DFT results

Crystal; Case; Method; Remark; Et − Ev (+1/0), a-InGaZnO₄ [eV]
O vacancy with 2 of its neighboring O swapped for 2 N, near the a-Al₂O₃/a-InGaZnO₄ interface; at a depth of 1.5 Å in amorphous InGaZnO₄ from interface 1; DFT-r2SCAN; "one site in one model; a metastable level in HSE06; the glass itself may hold the carrier; the same calculation in HSE06 missed its lab check"; 0.77
V_O–2F complex near the interface of a-SiO₂ on a-InGaZnO₄; at a depth of 5.6 Å in amorphous SiO₂ from interface 1; DFT-HSE06; "one site in one model; this method missed its lab check"; 1.44